## titanium(III) nitride (space group Fm-3m, #225), close-packed A-type step (square microfacet) on the Ti-terminated (111) surface, unreconstructed, one layer high, from the vicinal (112) surface with terraces 6.9 Å wide, second lowest-energy edge termination in PBEsol at midway chemical potentials, whose least coordinated atom is Ti with 3 neighbours, with 0.33 more N atoms per period than the crystal and its terraces would have, mean over the Ti atoms with 3 neighbours within 2.53 Å
PBEsol results
z − z_bulk (z along the outward normal of the vicinal surface): -0.15 Å
mean signed deviation of bond lengths from their bulk values: -4.9 %
occupied d-band center relative to the Fermi level: -2.65 eV

## clean amorphous HfO2 with adsorbed O3, intact molecule, surface coverage 0.84 nm^-2
HSE06-D3//r2SCAN+rVV10 results
remark: not checked against measurements; one small patch, and a learned potential made the glass
adsorption energy E_ads (negative = exothermic): -1.23 eV

## β-Si3N4(0001) with respective NH2 and NH surface densities of 6.0 and 6.0 nm⁻², reaction N-H* + N-Al(NH2)2* → (N)2Al(NH2)* + NH3 (condensation; following N-H* + AlMe3 → N-AlMe2* + CH4 and then N-AlMe2* + NH3 → N-AlMe(NH2)* + CH4 and then N-AlMe(NH2)* + NH3 → N-Al(NH2)2* + CH4; the grafted Al is bonded to one N and two NH2 of the surface), in-plane supercell area of 1.50 nm²
transition-state theory on r2SCAN+rVV10 results
remark: not checked against measurements; the products lie above the transition state
common logarithm of the barrier-crossing rate coefficient in s⁻¹ at 100 °C: 6.1
common logarithm of the barrier-crossing rate coefficient in s⁻¹ at 200 °C: 7.5
common logarithm of the barrier-crossing rate coefficient in s⁻¹ at 300 °C: 8.5
common logarithm of the barrier-crossing rate coefficient in s⁻¹ at 400 °C: 9.2

## bare NiSi(010), in the setting Pnma, whose b is the shortest axis, C atom (bonded to H, 2 C and Hf; one of 5 alike) of intact adsorbed HfCp(NMe2)3, coverage 0.44 per nm²
r2SCAN+rVV10 results
remark: the thin slab distorts; the surface is metastable, as it has a lower form
bond distance R(C–H): 1.08 Å
carbon–carbon bond length: 1.41 Å
bond distance R(C–Hf): 2.54 Å
height z (z = 0 at the top heavy atom of the adsorbate-free surface): 5.5 Å

## amorphous SiO2 terminated with free OH groups at 1.4 per nm², etch step (*O)3Si(OH) + HF(g) → (*O)3SiF + H2O(g) (HF replacing OH), reaction site: Si, initial bonds to O: 1.62, 1.64, 1.64 and 1.66 Å, bond broken: 1.62 Å, cell area: 1.45 nm²
HSE06-D3(BJ)//r2SCAN+rVV10 results
remark: r2SCAN+rVV10 missed its lab check on barriers; one patch of a glass that a learned potential made; one site of one small amorphous model; other bonds change too; the surface is metastable, as it has a lower form
barrier height ΔE‡ above the adsorbed pre-reaction complex: 1.28 eV

## orthorhombic Hf0.5Zr0.5O2 film between (001)-oriented tungsten electrodes, with 6.0 extra oxygen atoms per square nanometer, O atom (bonded to 2 Zr at 2.11 to 2.18 Å and 1 W at 2.11 Å; 1.8 Å from the defect's centre; 2.0 Å into the orthorhombic Hf0.5Zr0.5O2 from the electrode's outer plane that the polarization points towards) at an O vacancy (2.1 Å into the orthorhombic Hf0.5Zr0.5O2 from the electrode's outer plane that the polarization points towards) in a stack
r2SCAN results
remark: one small model of the interface; the stack has a lower, rebuilt form
Bader charge on O in the ground state: -1.33 e
on-site electron population difference, core-hole state minus ground state, in bands within ~1 eV of EF: -0.02

## diamond-cubic Ge (space group Fd-3m), N on Ge's site next to interstitial F, at the measured lattice, charge 0, C1 but nearly Cs symmetry, local vibrational mode: the highest of 4, mainly a stretch of Ge-F
r2SCAN results
remark: the structure may be metastable in r2SCAN
fraction of the mode's kinetic energy localized on the defect's F atom: 0.76
mode KE fraction on one Ge (1.79 Å from defect F): 0.13
fraction of the mode's kinetic energy localized on the defect's N atom: 0.11
vibration angle of the defect's F atom from a ⟨111⟩ direction: 11 degrees

## bare GaAs(110) slab, etch step *GaF + F2(g) → *GaF-F + F (on 1 As), where F is shared with Ga (F2 splitting its F-F bond; once the site has reacted with 1 F2), simulation cell of 1.35 nm²
r2SCAN+rVV10 results
remark: the molecule first splits at other atoms; the saddle covers only a later part of the step; so low a frequency is only rough
lower bound on the magnitude of the TS imaginary frequency: 94 cm-1

## Nb at the coincidence interface of Ru(0001) with Si-terminated 3C-SiC(111), one solute atom per 0.76 nm², matched at 4:3 surface cells, rotated by 30°, SiC strained by 1.4% and 1.4%
PBEsol results
remark: not checked against measurements; an idealized interface, with no sites tried inside the SiC
E_seg at the most favorable segregation site, relative to a substitutional site in bulk Ru (negative if bound): -1.02 eV

## zinc blende SiGe (space group F-43m, #216), defect pair of the silicon vacancy and a phosphorus substitutional on silicon (VSi–PSi), atomically ordered alloy, net magnetization 0 μB/cell (q = +1), 1 μB/cell (q = 0)
HSE06 results
remark: the same atoms are lower as another defect; the spin is unsure; such values missed their lab check
FWHM at 0 K of the luminescence from electron capture by a centre of charge +1: 0.09 eV

## 4H-carborundum, defect pair of a phosphorus substitutional on silicon and a chlorine substitutional on carbon (PSi–ClC), 4H polytype, charge -1, spin 1/2, on the hexagonal site of C and the quasi-cubic site of Si, about C1 symmetry, nucleus: C with 4 Si at 1.83 to 1.89 Å, 1.83 Å from the atom with the most spin
PBEsol on HSE06 geometries results
carbon-13 contact hyperfine coupling: 24.1 MHz
b(¹³C) (where A∥ = a + 2b): 2.26 MHz
spin-up minus spin-down electron count in the atom's Voronoi cell: 0.031 electrons

## oxidation of Ge(OH)3-SiH3 (cluster model of SiGe) at the Ge-Si bond by CH₃CO₃H in the presence of HF in water, 3 extra waters included explicitly, relative to the preassociated etchant at 1 M, multistep oxidation path
LC-ωPBE-D3(BJ)/SMD//B3LYP-D4 results
remark: this method missed its lab check; ωB97M-V's barriers for Ge and SiGe are far above those from measured etch rates
Gibbs free energy barrier at 25 °C (largest rise from the reactants or any preceding minimum, including off-path minima): 79.8 kJ mol⁻¹
decadic logarithm of the Eyring–Polanyi rate per bond in s⁻¹ at 25 °C with the pre-formed etchant complex at 1 mol dm⁻³: -1.2

## a-Al2O3/a-In3GaZn2O8 stack, Al atom (bonded to 5 O at 1.74 to 2.06 Å; 3.5 Å from the defect's centre; 2.1 Å into the amorphous Al2O3 from the interface) at an O vacancy with added S (charge +4; 1.3 Å into the amorphous In3GaZn2O8 from the interface) in a stack
HSE06 ΔSCF results
remark: atoms' shifts narrowly missed their lab check; one small model of the interface; includes a wider rearrangement of the stack; atoms move off their sites; the passivant doesn't stay bonded at the defect; the frozen core made Al's shifts 12% off in test molecules
Al 2p chemical shift relative to the same atom in the absence of the defect: 1.30 eV

## gas-phase oxidative addition Mo(EtCp)2 + H2O → MoH(EtCp)2(OH)
ωB97M-V//ωB97X-D3(BJ) results
remark: this method missed its lab check on transition metals' reaction enthalpies
reaction enthalpy ΔHr (298 K): -84.8 kJ mol⁻¹
ΔG_rxn (100 °C, 1 bar): -14.3 kJ mol⁻¹
ΔG_rxn (200 °C, 1 bar): 4.1 kJ mol⁻¹
ΔG_rxn (300 °C, 1 bar): 22.4 kJ mol⁻¹
ΔG_rxn (400 °C, 1 bar): 40.4 kJ mol⁻¹

## hydroxylated α-Al2O3(0001) (15.3 bridging OH/nm²), Al atom (bonded to 3 O, and to O of the surface) of intact adsorbed Al(OMe)3, 0.73 nm⁻² coverage
HSE06 ΔSCF on r2SCAN+rVV10 geometries results
remark: its lab check passed, but had no case like this
EB(Al 2p3/2) − EB(substrate Al 2p3/2): 0.87 eV

## bcc W asymmetric Σ27 35.4° (1 -4 1)/(-11 -4 5) grain boundary with interstitial O, site ranked 63 of 88 by stability with a machine-learned interatomic potential (1 = most stable), 0.78 solute atoms/nm²
r2SCAN results
minimum O–W separation: 2.02 Å
QTAIM (Bader) atomic charge of the O solute: -1.31 e
Voronoi polyhedron volume of the O impurity: 10.7 Å3